First-principles data

Calculations on Ni4IrPt3 (C2/m) with r²SCAN yield a principal component of the electric field gradient at the iridium site of 6.02 ×10²¹ V/m², an EFG asymmetry parameter η at the Ir site of 0.16, a magnitude of the Ir quadrupole coupling constant of 119 MHz and a position of the highest-frequency peak in the iridium NQR spectrum of 59.7 MHz.